Calculated properties

With TPSS, we obtain for YAgSnPbS4 (P2/m) (remark: doubtful: it includes the strain energy of another functional's geometry) an enthalpy of mixing ΔH_mix from the P2/m end members YAgSn2S4 and YAgPb2S4 of -7.433 meV per atom.
With DFT-r2SCAN, we obtain for the (100) surface of Sn2HgBi2 (P-1) (8.8 Å film) (remark: doubtful) an average DOS within approximately ±0.2 eV of the Fermi level of 0.407 states/eV per atom.
With DFT-PBEsol, we obtain for orthorhombic Ru2Si (010) (#62) (8.0 Å film) an average DOS within approximately ±0.2 eV of the Fermi level of 0.764 states/eV per atom.
With OFR2, we obtain for Ti2HfIr2CoGa2 (P-4m2) a computed energy gap of 0.00 eV.
Calculations on a (11-20) slab of rhombohedral KBr3 (potassium tribromide) (#166) (10.6 Å film) with DFT (LDA) yield an ionization energy of 6.35 eV.
With rev-vdW-DF2, we obtain for monoclinic NbSn2PtTe7Se (#6) an average DOS within approximately ±0.4 eV of the Fermi level of 0.574 states/eV per atom.
With DFT-PBEsol, we obtain for a B atom occupying an O lattice site (B_O) in cubic YCu6O8 (#225) (1 in 32) a substitution energy E_sub of -0.12 eV.
With RS-DDH, we obtain for trigonal CsSrSbBr6 (#149) a computed largest spacing between adjacent energy levels near the Fermi level of 5.122 eV and a computed energy of the lowest unoccupied state relative to the highest occupied state of 5.122 eV.
With DFT-PBEsol, we obtain for a (010) surface slab of HgGa2Se2 (about 9 Å thick ({11-20} on the underlying hexagonal axes), with S for the outermost Se) an average nearest-neighbour interatomic distance of 2.476 angstrom, a thickness t measured between outermost atomic centres of 7.588 angstrom and a substituent–host NN distance in the slab of 2.171 angstrom.
With MACE-MPA-0 (machine-learned potential), we obtain for orthorhombic Pt6Cu5Al (#65) a bulk modulus B_0 of 178 GPa.
Calculations on a neutral Pd interstitial in La2PdCuGe2 (P-6m2) (24-atom cell) with DFT-HSE06 yield an average DOS within approximately ±0.4 eV of the Fermi level of 0.382 states/eV per atom.
Calculations on a neutral Ti vacancy defect (Vac_Ti) (next to 4 Cu and 4 Ru) in tetragonal Ti3RuCu2 (#123) (24-atom cell, from the pure elements) with DFT-HSE06 (remark: doubtful: it includes the strain energy of another functional's geometry) yield an E_f of 2.49 eV.
With DFT-PBEsol, we obtain for a Zr atom occupying a Hf lattice site (Zr_Hf) in tetragonal perovskite strontium hafnate (1 in 8) a substitution energy E_sub of 0.25 eV.
With SevenNet-l3i5 (machine-learned potential), we obtain for the (010) surface of Sc4FeTe (C2/c) (12.1 Å film) a specific surface energy of 0.47 J m⁻².
With SOGGA, we obtain for orthorhombic Mo2Co3Si4 (010) (#44) (17.3 Å film) an average DOS within approximately ±0.2 eV of the Fermi level of 0.441 states/eV per atom.
Calculations on monoclinic Cu2HgGeS3Te (#8) with DFT-PBEsol yield a bulk modulus B_0 of 70 GPa.